DFT results

Task: estimate the HISS result for H interstitial in amorphous In-Zn-O (In:Zn = 2:1) (realization no. 8 of the 168-atom cell) (remark: a learned potential made the glass; not checked against measurements; corrected for the glass's own relaxation).
Answer: E$_c$ − E(+1/-1) between the ground-state sites of the two charge states (q = -1: hydride only) -1.05 eV and depth of the thermodynamic transition level ε(+1/-1) below the CBM, using the most stable site for each charge -0.81 eV

Task: estimate the ωB97M-V//r2SCAN+rVV10 result for the reaction OH* + MeSO3H → O3SMe* + H2O (surface group's replacement) on hydroxylated monoclinic ZrO2(-111), with 4.5 bridging OH per nm² (1.33 nm² cell) (remark: not checked against measurements; the product isn't quite the equation's).
Answer: E$_{rxn}$ (separated products vs. separated reactants) -1.89 eV, reaction energy excluding product desorption (separated reactants to adsorbed products) -2.05 eV and energy required to desorb the gaseous product 0.16 eV

Q: What does LDA on r2SCAN+rVV10 geometries give for Si in place of Al at the 180° domain wall on (21-30) in wurtzite AlN (an IDB* with a kink every 2½ cells, whose step moves those kinks, charge +1, one defect per 82 Å² of wall) (remark: not checked against measurements; uncorrected for its images' field, which can attract the wall)?
A: The defect–wall interaction energy, with attraction counted as positive is 0.092 eV and the magnitude of the energy change of the defect from one domain to the other is 0.000 eV.

Task: estimate the r2SCAN + spin-orbit coupling + Boltzmann transport with a constant mean free path result for Ga2 La3 Ni4 in C2/m (relaxed using the r2SCAN functional, b the shortest axis and a the longest) (remark: the same calculation in r2SCAN missed its lab check).
Answer: orientation-averaged normal Hall coefficient at 295 K (low field, negative for n-type conduction) 1.53 ×10⁻¹⁰ m³/C

Task: estimate the r2SCAN ΔSCF on HSE06 geometries result for an As atom (bonded to 1 As at 2.55 Å, 1 Ga at 2.59 Å and 1 In at 2.76 Å; 0.0 Å from the defect's centre; 0.9 Å into the In0.5Ga0.5As from the interface) at an As dangling bond (backed by one Al, one Ga and one In) (charge +1; 0.9 Å into the In0.5Ga0.5As from the interface) in a stack of Al2O3 on As-terminated In0.5Ga0.5As(001) (remark: atoms' shifts narrowly missed their lab check; one small model of the interface; the alloy is an ordered stand-in; atoms move off their sites; the defect has rebonded away from its first site).
Answer: ΔE$_B$(As 3d) with respect to the mean E$_B$ inside the In$_{0.5}$Ga$_{0.5}$As without the defect 0.78 eV

Q: What does rev-vdW-DF2 give for SiH$_2$Cl adsorbed on the CH$_2$CHCH$_2$-precovered (1.7 nm⁻²), Ni/Si-terminated NiSi(111) surface (periodic surface cell of 1.16 square nanometres) (remark: this method missed its lab check on clean surfaces)?
A: The ΔE$_{form}$ with SiH$_4$, HCl and H$_2$ gases as the energy reference is -1.79 eV and the shift in adsorption energy vs. the clean surface (positive if weaker) is -0.02 eV.

Task: estimate the r2SCAN+rVV10 with HSE06 band edges result for a P substitutional on Zn (P$_\text{Zn}$) in Te1 Zn1 in F$\bar{4}$3m (μ$_i$ = μ$_i$(pure element) for every species) (remark: not checked against measurements).
Answer: defect formation energy at mid-gap 3.34 eV and equilibrium charge state for a mid-gap Fermi level 0.00 e

Q: What does GGA-PBEsol give for perovskite SrTiO3 with 1 Ta for Ti and 1 N for O in 8 formula units (lowest arrangement found, stress-free, space group P1, pseudocubic axes a ≤ b ≤ c) (remark: the same calculation in r2SCAN+rVV10 missed its lab check; the cell is polar, so this may be a frozen ferroelectric's response; omits the quantum motion that keeps real SrTiO3 non-polar)?
A: The soft-mode frequency ω$_s$ in the a direction is 40 cm⁻¹, the soft TO mode frequency for E ∥ b is 40 cm⁻¹, the frequency of the c-polarised soft phonon is 119 cm⁻¹, the Δε$_{soft}$/ε$_{ion}$ along a is 0.13, the soft-mode fraction of the ionic dielectric constant along b is 0.20 and the ratio of the soft-mode dielectric strength to the ionic permittivity along c is 0.19.

Task: estimate the PBEsol + Boltzmann transport with a constant mean free path result for La1 Mg2 Ni1 in Cmcm (crystal structure from r2SCAN, cell edges a, c, b in order of increasing length) (remark: not checked against measurements).
Answer: transverse Lorentz-force magnetoresistance Δρ/ρ (mean over three axes, B × MFP = 100 T nm) 3.4 %, transverse Lorentz-force magnetoresistance Δρ/ρ (mean over three axes, B × MFP = 1000 T nm) 81 %, orbital magnetoresistance with field parallel to current (average of three axes, B times mean free path = 100 T nm) 1.8 % and orbital magnetoresistance with field parallel to current (average of three axes, B times mean free path = 1000 T nm) 33 %

Q: What does LDA give for scandium-doped Hf$_{0.5}$Zr$_{0.5}$O$_2$, monoclinic P21/c polymorph, 6.25% cation-site substitution, 1.56% of O sites vacant as compensation (-1% biaxial strain relative to the polar phase's (001) plane, lowest-energy orientation for this phase, one Hf$_{15}$Zr$_{15}$Sc$_2$O$_{63}$ SQS cell) (remark: not checked against measurements)?
A: The energy relative to the polar orthorhombic Pca2_1 film is -33.2 meV per formula unit.

Q: What does ωB97X-D3(BJ) give for gaseous SiH2BrI⁻ (doublet, anion of: bromoiodosilane)?
A: The H-Si-I bond angle is 95 °.

Task: estimate the GGA-PBEsol result for copper substituting for aluminum at the Σ3 (112)[1$\bar{1}$0] symmetric tilt grain boundary in L1_2 Al$_3$Sc (areal solute density 1/1.64 nm⁻²) (remark: not checked against measurements).
Answer: segregation energy at the most stable site, relative to a substitutional site in bulk Al$_3$Sc (negative = favorable segregation) -0.05 eV

Task: estimate the LAK on r2SCAN geometries result for an O atom (bonded to 1 In, 1 Ga and 1 Zn; 2.45 Å from the defect) at an O vacancy holding two H (charge 0; as two H on metals; the missing O was bonded to 1 In, 1 Ga and 2 Zn; nearest metals In at 1.9 Å, Ga at 2.0 Å, Zn at 2.1 Å, Zn at 2.2 Å and Zn at 3.6 Å) in non-crystalline In–Ga–Zn oxide with [In]:[Ga]:[Zn] = 2:1:1 (remark: such values missed their lab check; a learned potential made the glass).
Answer: ¹⁷O quadrupolar coupling constant C_Q 3.60 MHz

Q: What does transition-state theory on rev-vdW-DF2//r2SCAN+rVV10 give for the reaction O-[C3H9Si]* + HfI4 → O-HfI3* + [C3H9Si]I at a full inhibitor layer of (dimethylamino)trimethylsilane (bound by SiMe3(NMe2) + H* → SiC3H9* + C2H7N; 2.8 per nm²), less one molecule per cell, on amorphous SiO2 with 4.1 OH per nm² (1.45 nm² cell, gas at 10 Pa) (remark: not checked against measurements; an unconfirmed saddle; one patch of a glass that a learned potential made; the slab has a lower form; with estimated vibrations)?
A: The log10 of the net rate per site in s⁻¹ at 150 °C, ignoring competing reactions is -21.6, the log10 of the net rate per site in s⁻¹ at 250 °C, ignoring competing reactions is -17.7 and the log10 of the net rate per site in s⁻¹ at 350 °C, ignoring competing reactions is -15.1.

Q: What does scalar-relativistic r2SCAN give for an isolated system of one neutral zinc atom and one neutral niobium atom (lowest state found, E$_{int}$/V$_{nn}$, with V$_{nn}$ the nuclear repulsion energy) (remark: not checked against measurements)?
A: The φ(r = 1.3 Å) is 0.00264, the φ(r = 1.4 Å) is 0.00189, the φ(r = 1.5 Å) is 0.00135, the φ(r = 1.6 Å) is 0.000951, the φ(r = 1.8 Å) is 0.000448 and the φ(r = 2 Å) is 0.000172.

Task: estimate the PBEsol + Boltzmann transport result for B1 Pd2 in Pnnm (remark: the same calculation in r2SCAN missed its lab check).
Answer: electron-phonon resistivity at 373 K along [100] 12.9 μΩ-cm, ρ$_{ph}$ along the b axis at 373 K 9.55 μΩ-cm, ρ$_{ph}$ along the c axis at 373 K 29.3 μΩ-cm and average electrical resistivity over crystal directions at 373 K, phonon scattering only 13.9 μΩ-cm